First-principles data

DD-PBE0 on HSE06 geometries run on gallium(III) nitride, lithium–lithium defect pair (Li_Ga–Liᵢ), charge +1, spin 1, about Cs symmetry, nucleus: Ga with 4 N at 1.93 to 1.94 Å, 1.94 Å from the atom with the most spin finished: ⁶⁹Ga nuclear quadrupole coupling eQV_zz/h = 13.4 MHz, integrated spin magnetization in the atom's Voronoi volume = -0.006 electrons